DFT results

La3Cu2Sn2 (Immm, orthorhombic), (100) facet, 10.9 Å thick; HSE (remark: doubtful: it includes the strain energy of another functional's geometry); surface energy σ: 1.13 J/m^2
Na2ScSbS4 (P2/m, monoclinic); GGA-PBEsol; lattice parameter a: 6.714 angstrom; b: 3.823 angstrom; lattice parameter c: 6.921 angstrom; density: 3.359 g/cm3; average distance from each atom to its closest neighbor: 2.682 angstrom; β angle of the conventional unit cell: 108.4 °
MnTe2S6 (C2/m, monoclinic), F(i)^×, simulation box of 27 atoms; DFT-LDA; computed largest Eg near the Fermi energy: 0.302 eV; computed energy separation between the highest filled and lowest empty states: 0.302 eV
Cr2FeGaN (P4/mmm, tetragonal), Cr(Fe)^×, simulation box of 30 atoms; HSE (remark: doubtful: the result may owe much to the strain of another method's geometry); density of electronic states g(E) within roughly 0.4 eV on either side of the Fermi level: 0.241 states/eV per atom; electron spin polarization in an energy window around EF: -26.64 %
Ag4Cu2Al7In (Cm, monoclinic), far configuration; r²SCAN+SOC; density of electronic states g(E) within roughly 0.4 eV on either side of the Fermi level: 0.319 states/eV per atom
Ti3CoS6 (R-3, rhombohedral); HSE; computed band-gap energy: 0.00 eV; vs observed: Co0.3333TiS2 (alloy): band gap = 0 eV (a metal, no gap)
InGa2Al3Sb6 (Cm, monoclinic), H(i)^×, 36-atom supercell, referenced to the pure elements; HSE (remark: doubtful: it includes the strain energy of another functional's geometry); formation energy E_f: 1.79 eV
BaSr3S4 (P4/mmm, tetragonal), V(S)^× (next to 6 Sr), simulation box of 32 atoms; optPBE-vdW; net spin magnetisation per cell: 0.003 Bohr magnetons; maximum atom-resolved spin moment: 0.000 Bohr magnetons
CeH2P2O6 (P-3m1, trigonal), isolated sheet, 3 layers thick; HSE06+D3 (remark: doubtful: the cell may not be fully relaxed); computed band-gap energy: 3.42 eV
TaNbN2 (P3m1, trigonal); HLE17; density of electronic states g(E) within roughly 0.4 eV on either side of the Fermi level: 0.215 states/eV per atom
ZnMoO4 (P21/c, monoclinic); GGA-PBEsol; ΔHf: -1.82 eV atom⁻¹; vs observed: ZnMoO4 (P-1): formation enthalpy = -1139.7 kJ/mol, or -1.9687 eV/atom
GdAg2 (I4/mmm, tetragonal); r²SCAN; magnetic moment per atom: 2.43 μB/atom